DFT results

tungsten molybdenum vanadium sulfide WMo₂VS₈ (Imm2), -1.2% biaxial strain in the (010) plane by DFT-LDA => theoretical bandgap energy 0.00 eV
sinoite (disilicon dinitride oxide), -0.5% biaxial strain in the (001) plane by revPBE+D3(BJ) => theoretical bandgap energy 5.57 eV
ZrSnS2Se2, sheet by optB88-vdW => theoretical bandgap energy 0.00 eV
Hf₃Se₆Sn₂Te₄ (P3m1), on the lattice of Hf3Ti2Se6Te4 by PBE+D3(BJ) => theoretical bandgap energy 0.00 eV
AsGaInP (P3m1) by DFT (PBEsol) => theoretical bandgap energy 0.25 eV
tantalum titanium molybdenum sulfide Ta₂TiMoS₈ (Pmm2), +0.5% biaxial strain in the (010) plane by r2SCAN+D3(BJ) => theoretical bandgap energy 0.00 eV
indium gallium selenide InGaSe₂, atomically thin sheet, +1.2% biaxial strain in its plane by HSE06@PBE => theoretical bandgap energy 2.19 eV
Ca₂O₆SiTi (P4/mmm), P4/mmm order with 33% unlike pairs by DFT-LDA => theoretical bandgap energy 1.69 eV
HfZrO4 (P-4m2), +3% biaxial strain in the (001) plane, other dimensions held by mBJ+SOC => theoretical bandgap energy 4.82 eV
gallium telluride Ga₇Te₁₀ (R32) by HSE06@PBE => theoretical bandgap energy 1.60 eV
GaN₂Sb (P3m1) by GW (G0W0 from PBE) => theoretical bandgap energy 0.55 eV
CdO (cadmium(II) oxide) (P4/nmm) by rev-vdW-DF2 => theoretical bandgap energy 0.00 eV [measured: CdO (Fm-3m): optical gap = 2.2 eV]